{"formula": "Ti₃InS₆", "sg": "P3̄m1", "xc": "r2SCAN+SOC", "N(E) within ~0.4 eV of E_F [states/eV per atom]": 0.371}
{"formula": "Mg2FeO4", "sg": "I41/amd", "case": "Mn substituting for Mg, 1 in 8", "xc": "LDA", "N(E) within ~0.4 eV of E_F [states/eV per atom]": 0.307, "degree of spin polarisation around E_F [%]": 99.75, "net spin magnetic moment per cell [μB]": 21, "maximum site-projected spin moment [μB]": 3.850}
{"formula": "Co₃NiAl₃", "sg": "R3m", "xc": "r²SCAN", "N(E) within ~0.4 eV of E_F [states/eV per atom]": 0.803, "degree of spin polarisation around E_F [%]": -57.06, "maximum site-projected spin moment [μB]": 1.739}
{"formula": "312 MAX phase Zr₃C₂Sn", "case": "neutral V_Zr center (3-fold site), 36-atom simulation cell", "xc": "SG4", "N(E) within ~0.4 eV of E_F [states/eV per atom]": 0.287}
{"formula": "TiIr₃", "sg": "P6₃/mmc", "xc": "TM", "N(E) within ~0.4 eV of E_F [states/eV per atom]": 0.813}
{"formula": "Y₃LuAs₂SbBi", "sg": "Pm", "xc": "r²SCAN", "N(E) within ~0.4 eV of E_F [states/eV per atom]": 0.134, "mixing energy relative to Lu₄As₂SbBi and Y₄As₂SbBi in the P2/m structure [meV/atom]": 1.558}
{"formula": "Mn₂Ni₉Sb", "sg": "P4/mmm", "xc": "r²SCAN", "N(E) within ~0.4 eV of E_F [states/eV per atom]": 0.594, "degree of spin polarisation around E_F [%]": -26.63, "maximum site-projected spin moment [μB]": 3.592}
{"formula": "YSc₂Al", "sg": "P4/mmm", "case": "neutral V_Al center, 32-atom simulation cell", "xc": "HSEsol", "N(E) within ~0.4 eV of E_F [states/eV per atom]": 1.121}